Simulation summary

DFT-PBEsol run on α-cristobalite SiO2(101) with 4.9 single silanols per nm², band of the antisymmetric N-H stretch of NH2 bonded to Hf (one mode per cell) at the reacting site after the step O-HfCl3* + NH3 → O-HfCl2(NH2)* + HCl (earlier: HfCl4 binds at O-H and loses Cl as HCl), 1.6 nm² cell (remark: not checked against measurements; the product may have lower forms; rough, from few k-points) finished: infrared intensity per cell, sum of the two in-plane polarizations = 7.6 km/mol
DFT-PBEsol run on β-Si3N4(0001) with 6.0 NH2 and 6.0 NH per nm², band of the scissor of NH2 bonded to Si (7 modes per cell) at the reacting site before the step N-H* + MoF6 → N-MoF5* + HF, 1.5 nm² cell (remark: not checked against measurements; rough, from few k-points) finished: infrared intensity per cell, sum of the two in-plane polarizations = 68 km/mol
r2SCAN+rVV10 run on Si(111), with one H on each top Si atom, band of the bend of SiH bonded to three Si (8 modes per cell) at the reacting site after the step Si-H* + Hf(NEtMe)4 → Si-Hf(NEtMe)3* + HNEtMe, 1.2 nm² cell (remark: not checked against measurements; this method's intensities are noisy on Si and Ge, and weak ones by twofold or more; the product may have lower forms) finished: integrated IR absorption intensity per cell, polarised along the surface normal = 0.2 km/mol
DFT-PBEsol run on hydroxylated monoclinic HfO2(-111), with 2.3 terminal OH and 2.3 bridging OH per nm², band of the Hf-Cl stretch of Cl bonded to Hf (mixed with the skeletal bend at Hf bonded to three Cl and three O; skeletal bend at Hf bonded to Cl and six O; one mode per cell) at the reacting site before the step O-HfCl3* + H2O → O-HfCl2(OH)* + HCl (earlier: HfCl4 binds at O-H and loses Cl as HCl), 1.3 nm² cell (remark: not checked against measurements; less sure, as it couples to atoms that were held; rough, from few k-points) finished: infrared intensity per cell, sum of the two in-plane polarizations = 37 km/mol
r2SCAN+rVV10 run on hydroxylated MgO(111), with 13.1 bridging OH per nm², band of the torsion of CH3 bonded to Si (mixed with the motion of the slab's own bonds; 2 modes per cell) at the reacting site after the step O-H* + SiMe3(NMe2) → O-SiMe3* + HNMe2, 0.9 nm² cell (remark: not checked against measurements; the product may have lower forms; less sure, as it couples to atoms that were held) finished: integrated IR absorption intensity per cell, polarised along the surface normal = 0.0 km/mol
DFT-PBEsol run on hydroxylated α-Al₂O₃(0001) with a bridging OH density of 15.3 nm⁻², band of the Mo-F stretch of F bonded to Mo (mixed with the bend of OH bonded to two Al; the lower in wavenumber of 2 such; one mode per cell) at the reacting site after the step O-H* + MoF6 → O-MoF5* + HF, 1.4 nm² cell (remark: not checked against measurements; the product may have lower forms; less sure, as it couples to atoms that were held) finished: integrated IR absorption intensity per cell, polarised along the surface normal = 9.3 km/mol
r2SCAN+rVV10 run on Ge(100)-(2×1), with one OH and one H on each dimer, and every OH on the same side of the row, band of the torsion of OH bonded to Ge (one mode per cell) at the reacting site after the step O-H* + HfCl4 → O-HfCl3* + HCl, 1.3 nm² cell (remark: not checked against measurements; this method's intensities are noisy on Si and Ge, and weak ones by twofold or more; the product may have lower forms) finished: integrated IR absorption intensity per cell, polarised along the surface normal = 0.1 km/mol
DFT-PBEsol run on AlN(0001) with 0.75 ML OH and 0.25 ML H₂O on the top-layer Al atoms, band of the torsion of OH2 bonded to Al (mixed with the Al-O stretch of OH bonded to Al; bend of OH bonded to Al; one mode per cell), 1.0 nm² cell (remark: not checked against measurements; the slab has an unscreened polarization field; rough, from few k-points) finished: infrared intensity per cell, sum of the two in-plane polarizations = 220 km/mol